## cubic GaP, gallium-site ruthenium, charge +1, atom: P with 1 Ru at 2.27 Å and 3 Ga at 2.41 Å, 2.3 Å from the defect
r2SCAN ΔSCF results
remark: such values missed their lab check, which had only other elements; one k-point can split like atoms by about 0.3 eV
core-level P 2p binding-energy shift (relative to the perfect crystal): 0.53 eV
initial-state part of the P 2p shift (relative to the perfect crystal): 0.68 eV
final-state (screening) part of the P 2p shift (relative to the perfect crystal): -0.15 eV

## sinoite (Si2N2O), phosphorus–aluminum complex (P_{Si}–Al_{Si}), charge 0, atom: P with 1 O at 1.52 Å and 3 N at 1.65 Å, part of the defect
PBEsol ΔSCF on r2SCAN geometries results
remark: such values missed their lab check, which had only other elements
core-level P 2p binding-energy shift (relative to P on Si's site at charge +1): -0.88 eV

## zinc-blende InP, vacancy–magnesium complex (Vac_{P}–Mg_{In}), charge +2, atom: P with 1 Mg at 2.44 Å and 3 In at 2.53 to 2.57 Å, 2.4 Å from the defect
r2SCAN ΔSCF results
remark: such values missed their lab check, which had only other elements; one k-point can split like atoms by about 0.3 eV
core-level P 2p binding-energy shift (relative to the perfect crystal): 0.11 eV
initial-state part of the P 2p shift (relative to the perfect crystal): 0.01 eV
final-state (screening) part of the P 2p shift (relative to the perfect crystal): 0.10 eV